Calculated properties

Si: silicon with 2 Pt and 2 H added, in charge state −2, structure 4dc71c by r2SCAN meta-GGA => E − E_initial -0.82 eV
SmNiSb in P6_3/mmc by r2SCAN meta-GGA => cell volume per atom 22.0 Å3/atom
Rb3MoO4(OH) in C2 by r2SCAN meta-GGA => E_f -2.00 eV per atom
InZr2SbO8 in C2/m by HSE06 hybrid DFT => calculated bandgap energy 4.00 eV